r2SCAN meta-GGA predicts that cubic copper oxyselenite has an energy above the convex hull of 8 meV per atom, a cohesive energy of the solid of 3.88 eV atom⁻¹ and a crystallographic density Dx of 5.04 g cm⁻³. r²SCAN+U predicts that rubidium iron feldspar (RbFeSi₃O₈) has an occupation n_4p per Rb atom of 6.0, a barycentre of the filled part of the Rb 4p band referenced to the valence band edge Ev of -8.28 eV, an occupation n_3d per Fe atom of 5.7, a barycentre of the filled part of the Fe 3d band referenced to the valence band edge Ev of -4.79 eV, an occupation n_3p per Si atom of 0.9 and a barycentre of the filled part of the Si 3p band referenced to the valence band edge Ev of -4.61 eV. r²SCAN+rVV10 gives C₂₄H₂₄CuN₆O₈S₂ (P-1) a hole mass 10° off [1−1−1] of 0.63 mₑ, a hole mass 21° off [1−10] of 3.5 mₑ and a hole mass 23° off [110] of 4.5 mₑ. r²SCAN+rVV10 gives TlCaLaCl₆ (P-31c) an energy above the convex hull of 84 meV per atom, a cohesive energy of the solid of 4.26 eV atom⁻¹, a crystallographic density Dx of 3.37 g cm⁻³ and an E_form (SOC) of -2.389 eV atom⁻¹.